RPBE run on H solute at the bcc Mo Σ7 (321)[-111] STGB, solute coverage of 1.08 nm⁻² (remark: the same calculation in r2SCAN missed its lab check) finished: segregation energy from its most stable site in bulk Mo (negative if bound) (most stable site) = -0.76 eV